Computed values

Crystal, Space group, Theory, Remark, ΔE_mix vs. I41md ZrTiO4 and I41md HfTiO4 [meV per atom]
orthorhombic HfZrTi2O8, #44, MACE-MPA-0 (machine-learned potential), doubtful: the cell and its end members may not have kept one structure, 0.442